1. body-centered cubic V, r²SCAN geometry: LAK mean Fermi velocity vF 4.79 ×10⁵ m/s
2. oxygen vacancy in amorphous indium–gallium–zinc oxide (In:Ga:Zn atomic ratio 1:3:6), site-averaged (3 sites), O site coordinated by 2 Ga + 1 Zn: HSE06 (remark: a learned potential made the glass; probably too shallow; leaves out levels buried in the valence band; some of its traps are shallow in r2SCAN, and may ionise in a larger cell) occupied Kohn–Sham defect level relative to the CBM, q = 0 -2.13 eV
3. amorphous indium-gallium oxide (3:1 In:Ga), 15 O atoms (those within 4 Å of the defect) at an O vacancy (charge 0; the missing O was bonded to 1 In and 2 Ga; nearest metals Ga at 2.0 Å, In at 2.0 Å, Ga at 2.7 Å, Ga at 3.2 Å and In at 3.5 Å): r²SCAN (remark: not checked against measurements; a learned potential made the glass) average initial-state O 1s core-level binding energy shift relative to the same atoms in the defect-free structure 0.00 eV
4. F-terminated Si(100)-(2×1) (one F per dimer atom), C atom (in C2H4O2; bonded to 2 O and C, and to Si of the surface) of reacted acetic acid (inserted into a surface Si-Si bond), at a coverage of 0.85/nm²: HSE06 ΔSCF on r²SCAN+rVV10 geometries (remark: not checked against measurements; other products may be lower) C 1s core-electron binding energy shift (ΔCEBE) relative to C bound to 2 O and C in an isolated AcOH molecule -1.88 eV
5. amorphous indium-zinc oxide (1:5 In:Zn), Zn atom (bonded to 4 O; 3.99 Å from the defect) at an O vacancy holding one H (charge +1; as H on metal; the missing O was bonded to 4 Zn; nearest metals Zn at 1.9 Å, Zn at 2.0 Å, Zn at 2.0 Å, Zn at 2.8 Å and Zn at 3.1 Å): r²SCAN (remark: not checked against measurements; a learned potential made the glass; without the cell's charged background, about 0.2 eV higher per unit of positive charge; with the core hole its sign may differ) Zn 1s BE shift (initial state only) vs. mean Zn BE of the defect-free film 0.30 eV, ΔEB(Zn 1s, initial state) with respect to the same site in the defect-free cell 0.02 eV
6. amorphous SiO2 with a surface OH density of 4.1 nm⁻², etch step (*O)3SiF + HCl(g) + H2O(g) → (*O)2SiClF + *OH + H2O(g) (HCl breaking the Si-O back bond, with H2O as the proton's relay), fourfold-coordinated Si, initially 1.58 Å from F and 1.60/1.61/1.63 Å from its O neighbors, 1.63 Å bond dissociates, 1.45 nm² simulation cell: r²SCAN+rVV10 (remark: not checked against measurements; one patch of a glass that a learned potential made; one site of one small amorphous model; the reference surface relaxed to a lower form; the surface is metastable, as it has a lower form) pre-reaction coadsorption energy of the two molecules (negative values indicate binding) -1.08 eV, energy of the separated products relative to the separated reactants -0.70 eV, ΔE on going from isolated reactants to isolated products at the preferred site among those tested -0.75 eV, ΔE (separated reactants → adsorbed products) -1.54 eV, desorption energy E_des of the volatile product 0.84 eV
7. gaseous MoF3(NH2), name: amidotrifluoromolybdenum: binary-encounter-Bethe (BEB) theory on Hartree-Fock orbitals with an ωB97M-V threshold (remark: not checked against measurements; Hartree-Fock's electronic state may differ from DFT's) total EI cross section (10 eV) 0.0674 Å², total EI cross section (12 eV) 0.185 Å², total EI cross section (15 eV) 0.514 Å², total EI cross section (20 eV) 1.60 Å², total EI cross section (30 eV) 4.37 Å², total EI cross section (50 eV) 7.23 Å²
8. antipolar Pbca phase of Hf0.5Zr0.5O2 with La substituted on 12.5% of the cation sites and 3.12% of the O sites vacant for charge compensation, fully relaxed, single Hf14Zr14La4O62 SQS: PBEsol (remark: not checked against measurements) ΔE vs. Pca2_1 0.2 meV per formula unit
9. amorphous In-Ga-Zn oxide (In:Ga:Zn = 1:3:2), O atom (neighbours Ga at 1.81 Å (which has 4 O), Ga at 1.82 Å (4 O), Zn at 2.30 Å (5 O); 2.85 Å from the defect) at interstitial H (charge -1; as H on metal; nearest metals Zn at 1.7 Å, Zn at 2.1 Å, Ga at 2.5 Å, In at 3.2 Å and Zn at 3.4 Å): r²SCAN (remark: not checked against measurements; a learned potential made the glass; usually not the lowest form at this charge; without the cell's charged background, about 0.2 eV higher per unit of positive charge; with the core hole its sign may differ) O 1s BE shift (initial state only) vs. mean O BE of the defect-free film -0.19 eV, ΔEB(O 1s, initial state) with respect to the same site in the defect-free cell -0.41 eV
10. (benzene)(1,3-cyclohexadiene)ruthenium adsorbed on Si0.5Ge0.5(100)-(2×1), with one H on each dimer atom, coverage 0.82 per nm², intact: r²SCAN+rVV10 (remark: one random arrangement of the alloy; at best metastable, as a reacted form is lower in r2SCAN+rVV10) q_ads (Bader, net) 0.00 e, vacuum level shift upon adsorption -0.23 eV
11. amorphous indium-zinc oxide (1:3 In:Zn), O atom (bonded to 4 Zn; 3.77 Å from the defect) at interstitial H (charge -1; as a hydroxyl; nearest metals Zn at 2.2 Å, In at 2.4 Å, Zn at 2.5 Å, In at 2.6 Å and Zn at 2.6 Å): r²SCAN (remark: such values missed their lab check; a learned potential made the glass; it may ionize in a larger cell; metals trap two of the electrons, and in HSE06 such forms are almost never as stable as charge +1; includes a lasting rearrangement of the glass) C_Q (e²qQ/h) of ¹⁷O 3.00 MHz, EFG asymmetry parameter η 0.72
12. aqueous cleavage of the Si-H bond of Si(AsH2)(SiH3)(OH)-H (a cluster model of silicon with arsenic) by F⁻, explicit solvation by 3 further H2O, 1 mol dm⁻³ etchant, by an associative mechanism: ωB97M-V/SMD//B3LYP-D4 (remark: this method missed its lab check) ΔEel(separated reactants → product complex) -86.0 kJ/mol